When the reaction [SiF₄(OH)]⁻ + H₂O ⇌ [SiF₄(OH)₂]²⁻ + H⁺ in aqueous solution is calculated with LC-ωPBE-D3(BJ)/SMD//B3LYP-D4 with no outer waters and a literature proton hydration energy (remark: the same calculation in ωB97M-V/SMD missed its lab check; the method's mean absolute error on like measurements is 4.1 log units), the acid dissociation exponent at 25 °C is 17.4.
We ran r²SCAN on La₃TiSb₅ (P6₃/mcm) (r2SCAN structure) (remark: without dispersion, so weakly bound layers or chains may lie too far apart) and found that its ballistic-limit conductance per cross-sectional area, current crossing the (0001) plane is 0.300 ×10¹⁵ S/m², its ballistic-limit conductance per cross-sectional area, current crossing the (10-10) plane is 0.142 ×10¹⁵ S/m², its ballistic-limit conductance per cross-sectional area, current crossing the (11-20) plane is 0.143 ×10¹⁵ S/m² and its ballistic-limit conductance per cross-sectional area, current crossing the (10-11) plane is 0.271 ×10¹⁵ S/m².
When polar orthorhombic ZrO₂ (space group 29) with cation-site Zn at 9.38% and compensating O vacancies on 4.69% of the O sublattice (stress-free, one quasi-random Zr29Zn3O61 cell, single domain, axis 1 the long one and 3 along the polarization as counted from fluorite) is calculated with HSE06 (remark: not checked against measurements), the stiffness tensor element c44 is 67 GPa, the stiffness tensor element c55 is 66 GPa and the stiffness tensor element c66 is 87 GPa.
When the B_Si–V_O complex in α-quartz silicon(IV) oxide (net spin 0 μB at charge +1 and 1 μB at charge 0, in a metastable form at charge +1) is calculated with r²SCAN (remark: one vibration describes it poorly; such values missed their lab check), the electron–phonon coupling strength (Huang–Rhys factor) in charge state +1, from the geometry of charge state 0 is 55, the effective harmonic phonon energy of the q = +1 potential energy curve in the +1/0 configuration coordinate diagram is 34 meV, the electron–phonon coupling strength (Huang–Rhys factor) in charge state 0, from the geometry of charge state +1 is 52 and the effective harmonic phonon energy of the q = 0 potential energy curve in the +1/0 configuration coordinate diagram is 50 meV.
When the gas-phase reaction Ga(dmap) + H2O → Ga(OH) + Hdmap (dmap: 1-dimethylamino-2-propoxo) is calculated with CCSD(T)//PBE0-D3(BJ) (remark: not checked against measurements), the ΔH_298K for the reaction is 34.8 kJ/mol.
When the elementary step SiHN(C(CH₃)(NCH₃))(CH₃)* → SiN(C(CH₃)(NCH₃))(CH₃)* + H* on the (111) surface of nickel is calculated with r2SCAN+rVV10//rev-vdW-DF2 (remark: not checked against measurements), the reaction energy for separately adsorbed reactants and products is -0.19 eV.
When gaseous Si(OH)(OEt)2⁺ (singlet, cation of: diethoxo(hydroxo)silicon) is calculated with ωB97X-D3(BJ), the shortest Si–O bond length (central atom to ligand) is 1.559 Å, the longest Si(center)–O(ligand) distance is 1.579 Å, the minimum O-Si-O angle is 119 degrees and the θ_max(O–Si–O) is 122 degrees.
We ran optB88-vdW on rev-vdW-DF2 geometries on an ordered monolayer of the thiol C11H22S (R-SH → RS* + ½ H2, R = undec-10-enyl) on bare Mo(110) (3.58 molecules per nm², 1 per cell) (remark: not checked against measurements; noisy by about 0.05 eV) and found that its bare-substrate work function is 4.85 eV.
When the reaction 2 MoOCl4(g) + 7 SiH2Cl2(g) → MoSi2(s) + MoO2Cl2(g) + 5 SiCl4(g) + 7 H2(g) is calculated with CCSD(T) with measured sublimation enthalpies and rev-vdW-DF2's formation energy of the solid, the enthalpy change of the reaction at 298 K is -7.78 eV.
When gaseous GeH2(iBu) (name: dihydrido(isobutyl)germanium) is calculated with r2SCAN-D4//ωB97X-D3(BJ) (remark: not checked against measurements), the vertical ionization energy is 7.91 eV, the adiabatic ionisation potential (AIP) is 6.97 eV, the VEA is 0.74 eV, the EA_adiab is 1.45 eV and the vertical detachment energy (VDE) of the anion is 1.95 eV.
We ran B2GP-PLYP-D3(BJ)//ωB97X-D3(BJ) on gaseous S(OH)2 (name: dihydroxosulfur) (remark: not checked against measurements) and found that its vertical ionization energy is 9.28 eV and its adiabatic ionisation potential (AIP) is 8.75 eV.
We ran harmonic transition-state theory on r2SCAN+rVV10//rev-vdW-DF2 on the dissociation of Al(CH₃CH(CH₂)CH₃)2F* into Al(CH₃CH(CH₂)CH₃)2* and F* on Al/Rh-terminated RhAl(110) (remark: the same calculation in rev-vdW-DF2 missed its lab check on barriers) and found that its log10 of the forward rate coefficient in s⁻¹ at 200 °C is 4.1, its log10 of the forward rate coefficient in s⁻¹ at 300 °C is 5.8, its log10 of the forward rate coefficient in s⁻¹ at 400 °C is 6.9, its common logarithm of the rate constant of the back reaction in s⁻¹ per site, at 300 °C and unit coverages is 10.0 and its log10 of the fraction of gas-phase collisions with the surface that lead to reaction at 300 °C is 0.0.
When polar o-HfO₂ with 18.8% of the cations replaced by Ti (stress-free, one quasi-random Hf26Ti6O64 cell, single domain, axis 1 the long one and 3 along the polarization as counted from fluorite) is calculated with r2SCAN+rVV10 (remark: not checked against measurements), the piezoelectric constant e31 is -3.69 C/m², the piezoelectric constant e32 is -2.45 C/m², the piezoelectric constant e15 is -0.79 C/m² and the piezoelectric constant e24 is 0.70 C/m².
We ran ωB97M-V//ωB97X-D3(BJ) on the gas-phase dissociative ionization e⁻ + CrO2H(OiPr) → CrO2H + OiPr⁺ (rearranged) + 2 e⁻ (remark: not checked against measurements; the double hybrid and the other functionals disagree) and found that its thermodynamic threshold energy at 0 K is 9.08 eV.
We ran RPBE on the Σ53 (6-41)[11-2] symmetric tilt grain boundary in bcc Ta (remark: not checked against measurements; may depend on the cell's size) and found that its work of separation, W_sep is 3.50 J m⁻².
When the reaction [C4H9O3P]H* + MoCl5 → [C4H9O3P]MoCl4* + HCl at a full inhibitor layer of butylphosphonic acid (bound by BuPO3H2 + OH* → PC4H10O3* + H2O; 3.3 per nm²), less one molecule per cell, on amorphous HfO₂ with 6.7×10¹⁴ OH/cm² (1.19 nm² cell, gas at 10 Pa) is calculated with transition-state theory on HSE06-D3(BJ)//r2SCAN+rVV10 (remark: not checked against measurements; from a constrained structure, not a true saddle; one patch of a glass that a learned potential made; the true top may be higher; with estimated vibrations), the common logarithm of the forward reaction rate coefficient (per second, from the adsorbed state) at 400 °C is -0.6.